r²SCAN gives Na2TlInBr4 in P2/m, no. 10 (ε = +3% along [100], all other strain components zero) a strain-induced change in total energy of 2.358 meV per atom and a uniaxial stress (+ tensile, − compressive) of 0.776 GPa.
r²SCAN gives In3Ga2P3Sb2 in R3m (+3% uniaxial strain along [1-100], other dimensions held) a strain-induced change in total energy of 7.211 meV per atom and a uniaxial stress (+ tensile, − compressive) of 2.759 GPa.
PET-OMat-S (machine-learned potential) gives alpha-titanium (strained +1.5% in shear between [11-20] and [1-100]) a strain-induced change in total energy of 0.972 meV per atom and a stress in shear of 1.050 GPa.
HISS+SOC gives Pb5Se4Te in R-3m, no. 166 (-1% (0001) biaxial strain) a strain-induced change in total energy of 1.556 meV per atom and an average in-plane stress (tensile positive) of -0.792 GPa.
MACE-MPA-0 (machine-learned potential) gives MgLa3Y2 in P4/mmm (+0.75% uniaxial strain along [110]) a strain-induced change in total energy of 0.179 meV per atom and a uniaxial stress (+ tensile, − compressive) of 0.227 GPa.
GGA-PBEsol gives 3R-YCuO2 (-2% (11-20) biaxial strain) a strain-induced change in total energy of 10.06 meV per atom and an average in-plane stress (tensile positive) of -5.410 GPa.
r²SCAN gives YLuO3 in Pnma, no. 62 (+4.5% (001) biaxial strain) a strain-induced change in total energy of 45.08 meV per atom and an average in-plane stress (tensile positive) of 11.18 GPa.
WC gives beta-platinum dioxide (ε_[001] = -3%, uniaxial) a strain-induced change in total energy of 10.55 meV per atom and a uniaxial stress (+ tensile, − compressive) of -10.39 GPa.
r²SCAN gives NaLi2BiBr6 in R-3, no. 148 (+2.25% (0001) biaxial strain) a strain-induced change in total energy of 3.500 meV per atom and an average in-plane stress (tensile positive) of 0.820 GPa.
rigid-ion Morse (force field) gives SrCu2O2 in I41/amd, no. 141 (ε = +1.6% along [110], all other strain components zero) (remark: doubtful: it relaxed to a cell whose proportions differ from the given one's by over 8%) a strain-induced change in total energy of 0.793 meV per atom and a uniaxial stress (+ tensile, − compressive) of 1.149 GPa.
GGA-PBEsol predicts that KNaPb2Br6 in R3, no. 146 (ε_[1-100] = +1.6%, uniaxial) has a strain-induced change in total energy of 0.341 meV per atom and a uniaxial stress (+ tensile, − compressive) of 0.196 GPa.
r2SCAN+SOC gives CaBi in P63/mmc, no. 194 (+0.8% (0001) biaxial strain) (remark: doubtful) a strain-induced change in total energy of 1.107 meV per atom.
r²SCAN gives KVOBr3Cl in P1, no. 1 (-0.75% (001) biaxial strain) a strain-induced change in total energy of 0.137 meV per atom and an average in-plane stress (tensile positive) of -0.112 GPa.
EAM (force field) gives chi-WCo3 (-1% (0001) biaxial strain) a strain-induced change in total energy of 3.168 meV per atom and an average in-plane stress (tensile positive) of -4.299 GPa.
GGA-PBEsol gives In2Ga4PAs5 in Pmm2, no. 25 (ε_[001] = -1.2%, uniaxial) a strain-induced change in total energy of 0.733 meV per atom and a uniaxial stress (+ tensile, − compressive) of -0.808 GPa.
r²SCAN gives MgSnO3 in P21/m (-1.6% uniaxial strain along [010]) a strain-induced change in total energy of 2.391 meV per atom and a uniaxial stress (+ tensile, − compressive) of -3.698 GPa.
PET-OMat-S (machine-learned potential) gives Nb8Ag in I4/mmm, no. 139 (+1% (001) biaxial strain) a strain-induced change in total energy of 2.177 meV per atom and an average in-plane stress (tensile positive) of 1.882 GPa.
rVV10 gives Hf3SSe2Te3 in P3m1, no. 156 (-3% (0001) biaxial strain) (remark: doubtful) a strain-induced change in total energy of 17.80 meV per atom.
PET-OMat-S (machine-learned potential) gives potassium hexafluoroarsenate in R-3, no. 148 (ε_[0001] = -3%, uniaxial) a strain-induced change in total energy of 1.419 meV per atom and a uniaxial stress (+ tensile, − compressive) of -1.054 GPa.
GGA-PBEsol gives MgZnO2 in Cmmm, no. 65 (+1.5% (001) biaxial strain) a strain-induced change in total energy of 2.120 meV per atom and an average in-plane stress (tensile positive) of 2.037 GPa.
rVV10 predicts that Hf2PtSe3STe2 in Cm (+3% biaxial strain in the (001) plane, other dimensions held) has a strain-induced change in total energy of 16.66 meV per atom and an average in-plane stress (tensile positive) of 3.231 GPa.
r²SCAN predicts that Y2ScInN4 in Pmm2, no. 25 (ε_[001] = -3.6%, uniaxial) has a strain-induced change in total energy of 18.50 meV per atom and a uniaxial stress (+ tensile, − compressive) of -12.40 GPa.
GGA-PBEsol predicts that Ag2Ga2SSe3 in C2 (+0.8% biaxial strain in the (001) plane) has a strain-induced change in total energy of 0.709 meV per atom and an average in-plane stress (tensile positive) of 0.612 GPa.
r2SCAN+rVV10+SOC predicts that YInGe2O7 in C2, no. 5 (+2% (001) biaxial strain) has a strain-induced change in total energy of 5.941 meV per atom and an average in-plane stress (tensile positive) of 3.543 GPa.
r²SCAN predicts that Ag2CdSiS4 in Pmn21, no. 31 (-2.4% (010) biaxial strain) has a strain-induced change in total energy of 5.360 meV per atom and an average in-plane stress (tensile positive) of -1.559 GPa.
WC predicts that aluminum antimonide in F-43m, no. 216 (+0.8% (110) biaxial strain) has a strain-induced change in total energy of 1.306 meV per atom and an average in-plane stress (tensile positive) of 0.869 GPa.
GGA-PBEsol gives BaMg2O3 in Immm, no. 71 (+1.6% (100) biaxial strain) a strain-induced change in total energy of 3.586 meV per atom and an average in-plane stress (tensile positive) of 2.930 GPa.
vdW-DF2 gives Mg3BN3 in P63/mmc (+1% biaxial strain in the (11-20) plane, other dimensions held) a strain-induced change in total energy of 1.771 meV per atom and an average in-plane stress (tensile positive) of 2.318 GPa.
PET-OMat-S (machine-learned potential) predicts that TaMoVCrC2 in P4mm, no. 99 (ε_[110] = +1%, uniaxial) has a strain-induced change in total energy of 1.780 meV per atom and a uniaxial stress (+ tensile, − compressive) of 4.815 GPa.
GGA-PBEsol predicts that LaCoPoO6 in P312 (+4.5% biaxial strain in the (0001) plane, other dimensions held) has a strain-induced change in total energy of 55.64 meV per atom and an average in-plane stress (tensile positive) of 13.37 GPa.
BEEF-vdW gives B4P3Sb in P3m1, no. 156 (ε = +1% along [1-100], all other strain components zero) a strain-induced change in total energy of 1.296 meV per atom and a uniaxial stress (+ tensile, − compressive) of 3.201 GPa.
MACE-MPA-0+D3(BJ) (machine-learned potential) predicts that In2GaAlAs3P in Cm, no. 8 (+2% (001) biaxial strain) has a strain-induced change in total energy of 5.508 meV per atom and an average in-plane stress (tensile positive) of 1.773 GPa.